First-principles data

DFT-PBEsol gives NiMgKO6I (P312, No. 149) (+3.6% equibiaxial strain in (0001)) a magnetic moment per atom of 0.2 μ_B/atom.
DFT (LDA) predicts that CoRuMo2 (P3m1, No. 156) has a magnetic moment per atom of 0.2 μ_B/atom.
DFT-r2SCAN predicts that spherocobaltite (CoCO3) has a magnetic moment per atom of 0.0 μ_B/atom.
r²SCAN+rVV10 gives SnNiLa2O6 (Fm-3m, No. 225) (under an applied pressure of 10 GPa) a magnetic moment per atom of 0.2 μ_B/atom.